At the HSE06 hybrid DFT level, rubidium magnesium chromium bromide (RbMgCrBr₆) (space group P312) shows an a of 6.745 angstrom, a unit-cell parameter c of 7.791 angstrom, a ρ of 3.468 g/cm³, an avg. NN distance rNN of 2.644 angstrom and a minimum interatomic distance of 2.522 angstrom.
At the DFT (PBEsol) level, lithium barium cadmium germanide (Li₂BaCd₂Ge₂) (space group C2/m) shows an a of 7.885 angstrom, a lattice parameter b of 4.543 angstrom, a unit-cell parameter c of 9.000 angstrom, a ρ of 5.611 g/cm³, an avg. NN distance rNN of 2.803 angstrom and a Ge–neighbour distance averaged over the 10 closest atoms of 3.014 angstrom.
According to r2SCAN meta-GGA, Zn incorporated on the In sublattice (site 1 of 3) in ordered CuIn₀.₇₅Al₀.₂₅Se₂ (space group P1) (1 in 6) has an a of 5.717 angstrom, a lattice parameter b of 6.992 angstrom, a unit-cell parameter c of 10.71 angstrom, an avg. dopant–NN distance (4 neighbors) of 2.462 angstrom and a per-atom volume change ΔV/V0 of -1.636 %.
At the r2SCAN meta-GGA level, Pb incorporated on the Sb sublattice in silver antimony sulfide (AgSbS₂) (space group Pnma) (1 in 8) shows an a of 6.317 angstrom, a lattice parameter b of 3.892 angstrom, a unit-cell parameter c of 15.71 angstrom, an avg. dopant–NN distance (3 neighbors) of 2.800 angstrom and a per-atom volume change ΔV/V0 of 0.886 %.
At the r2SCAN meta-GGA level, Si incorporated on the Al sublattice in intermetallic RhCuAl₂ (space group Fm3̄m) (1 in 16) shows an a of 5.941 angstrom, an avg. dopant–NN distance (8 neighbors) of 2.515 angstrom and a per-atom volume change ΔV/V0 of -0.370 %.
At the r2SCAN meta-GGA level, ordered Si₃.₅Ge₂.₅C (space group C2) shows an a of 11.55 angstrom, a lattice parameter b of 5.215 angstrom and a unit-cell parameter c of 8.172 angstrom.
According to r2SCAN meta-GGA, I incorporated on the Te sublattice in 1T-palladium ditelluride (5.56% I) has an a of 4.073 angstrom, a unit-cell parameter c of 5.287 angstrom, an avg. dopant–NN distance (3 neighbors) of 2.820 angstrom and a per-atom volume change ΔV/V0 of 0.822 %.
According to r2SCAN meta-GGA, Sn substituting for Al (site 1 of 2) in GaAlP2 (space group Pmm2) (1 in 6) has an a of 3.878 angstrom, a lattice parameter b of 11.74 angstrom, a unit-cell parameter c of 5.483 angstrom, an avg. dopant–NN distance (4 neighbors) of 2.554 angstrom and a per-atom volume change ΔV/V0 of 1.967 %.
At the DFT (PBEsol) level, rubidium sodium iridium chloride (Rb₂NaIrCl₆) (space group I4/m) shows an a of 7.065 angstrom and a unit-cell parameter c of 10.25 angstrom.
At the r2SCAN meta-GGA level, BaCa4Zn (space group P4/mmm) shows an a of 3.838 angstrom, a unit-cell parameter c of 16.12 angstrom, a ρ of 2.539 g/cm³, an avg. NN distance rNN of 3.530 angstrom and a minimum interatomic distance of 3.223 angstrom.
According to r2SCAN meta-GGA, Si incorporated on the Ga sublattice (site 4 of 4) in ordered Ga₀.₈Al₀.₂P₀.₈Sb₀.₂ (space group Cm) (1 in 12) has an a of 13.03 angstrom, a lattice parameter b of 3.972 angstrom, a unit-cell parameter c of 9.637 angstrom, an avg. dopant–NN distance (4 neighbors) of 2.303 angstrom and a per-atom volume change ΔV/V0 of -0.803 %.
According to r2SCAN meta-GGA, intermetallic Pt₃Cu₂Al₁₀ (space group I4/mmm) has an a of 4.117 angstrom and a unit-cell parameter c of 29.43 angstrom.
According to DFT (PBEsol), Sn incorporated on the Nb sublattice in D022 niobium trialuminide (1 in 9) has an a of 3.868 angstrom, a unit-cell parameter c of 8.573 angstrom, an avg. dopant–NN distance (12 neighbors) of 2.915 angstrom and a per-atom volume change ΔV/V0 of 2.380 %.
According to DFT (PBEsol), hexagonal Gd2O2S (space group P-3m1) has an a of 3.820 angstrom and a unit-cell parameter c of 6.596 angstrom. Experimentally, it has a = 3.85, c = 6.668 Å (La2O3 type).
According to HSE06+D3, Br incorporated on the S sublattice in orthorhombic silicon disulfide (1 in 32) has an a of 5.553 angstrom, a lattice parameter b of 10.16 angstrom, a unit-cell parameter c of 5.559 angstrom, an avg. dopant–NN distance (2 neighbors) of 2.495 angstrom and a per-atom volume change ΔV/V0 of 0.778 %.
According to r2SCAN meta-GGA, SrMn2F6 (space group C2/m) (remark: not the ground state) has an a of 10.77 angstrom, a lattice parameter b of 4.082 angstrom and a unit-cell parameter c of 7.472 angstrom.
According to DFT (PBEsol), intermetallic RhCo₃ (space group P6₃/mmc) has an a of 5.077 angstrom and a unit-cell parameter c of 4.057 angstrom.
At the r2SCAN meta-GGA level, ordered Sc₀.₆₂₅In₀.₃₇₅N (space group P4mm) shows an a of 3.221 angstrom and a unit-cell parameter c of 18.31 angstrom.
According to r²SCAN+D3(BJ), Ta₂Sn₃S₂Se₈ (space group P3m1) has an a of 3.666 angstrom and a unit-cell parameter c of 30.91 angstrom.
According to DFT (PBEsol), Hf₂FeIr₂CoGa₂ (space group P4̄m2) has an a of 4.330 angstrom and a unit-cell parameter c of 6.154 angstrom.
At the r2SCAN meta-GGA level, Ba2P7I (space group P21/m) shows an a of 6.429 angstrom, a lattice parameter b of 7.011 angstrom and a unit-cell parameter c of 12.17 angstrom.
At the r2SCAN meta-GGA level, Fe incorporated on the Al sublattice in D0c Pt₃Al (1 in 8) shows an a of 5.479 angstrom, a unit-cell parameter c of 7.858 angstrom, an avg. dopant–NN distance (12 neighbors) of 2.756 angstrom and a per-atom volume change ΔV/V0 of -0.036 %.
At the r2SCAN meta-GGA level, intermetallic Sr₂Ag₂In (space group C2/c) shows an a of 10.67 angstrom, a lattice parameter b of 6.161 angstrom, a unit-cell parameter c of 8.870 angstrom, a ρ of 5.932 g/cm³, an avg. NN distance rNN of 3.040 angstrom and a β angle of the conventional unit cell of 103.8 °.
According to r2SCAN meta-GGA, ordered In₀.₅Al₁.₅BP₃ (space group P1) has an a of 3.657 angstrom, a lattice parameter b of 6.182 angstrom and a unit-cell parameter c of 9.783 angstrom.